Calculated properties

With DFT-LDA, we obtain for Rh substituting for Ge in GeBi2Te4 (space group R-3m) (1 in 4) (remark: doubtful: it includes the strain energy of another functional's geometry) a substitution energy E_sub of 0.3 eV.
Calculations on the (010) surface plane of LaInO3 (lanthanum indate) (space group P21/m, no. 11) (slab thickness = 8.2 Å) with GGA-PBEsol yield a theoretical energy gap of 2.5 eV.
Calculations on the (110) surface plane of BiZnCu (space group F-43m, no. 216) (slab thickness = 10.9 Å) with r²SCAN yield a workfunction of 4.4 eV.
Calculations on the (010) surface plane of Co2V2O7 (cobalt pyrovanadate) (space group C2/m, no. 12) (slab thickness = 8.5 Å) with SevenNet-0 (machine-learned potential) yield a γ_surf of 0.5 J/m².